Simulation summary

Q: What does HSE give for Sc3OsC4 [Immm, orthorhombic] (remark: not checked against measurements; the lattice has imaginary phonons at 295 K in one or more functionals)?
A: The areal ballistic conductance for transport normal to the (111) plane is 0.429 ×10¹⁵ S/m² and the average Sharvin conductance per unit area over all plane orientations is 0.388 ×10¹⁵ S/m².

Q: What does LAK give for Ta3B4 [Immm, orthorhombic] (remark: not checked against measurements)?
A: The areal ballistic conductance for transport normal to the (111) plane is 0.714 ×10¹⁵ S/m² and the average Sharvin conductance per unit area over all plane orientations is 0.698 ×10¹⁵ S/m².

Task: estimate the LAK result for LuPdGe [Imm2, orthorhombic] (crystal structure from r2SCAN, cell edges a, c, b in order of increasing length).
Answer: areal ballistic conductance for transport normal to the (111) plane 0.369 ×10¹⁵ S/m²

Task: estimate the r²SCAN result for Ni3Sn4 [C2/m] (remark: not checked against measurements).
Answer: areal ballistic conductance for transport normal to the (001) plane 0.490 ×10¹⁵ S/m², areal ballistic conductance for transport normal to the (100) plane 0.414 ×10¹⁵ S/m², areal ballistic conductance for transport normal to the (010) plane 0.627 ×10¹⁵ S/m², areal ballistic conductance for transport normal to the (110) plane 0.608 ×10¹⁵ S/m², areal ballistic conductance for transport normal to the (101) plane 0.432 ×10¹⁵ S/m² and areal ballistic conductance for transport normal to the (011) plane 0.607 ×10¹⁵ S/m²

Q: What does GGA-PBEsol give for TaIr [Pmma, orthorhombic] (remark: not checked against measurements; the lattice has imaginary phonons at 295 K in one or more functionals)?
A: The areal ballistic conductance for transport normal to the (001) plane is 0.751 ×10¹⁵ S/m², the areal ballistic conductance for transport normal to the (100) plane is 0.671 ×10¹⁵ S/m², the areal ballistic conductance for transport normal to the (010) plane is 0.962 ×10¹⁵ S/m², the areal ballistic conductance for transport normal to the (110) plane is 0.967 ×10¹⁵ S/m², the areal ballistic conductance for transport normal to the (101) plane is 0.756 ×10¹⁵ S/m² and the areal ballistic conductance for transport normal to the (011) plane is 0.978 ×10¹⁵ S/m².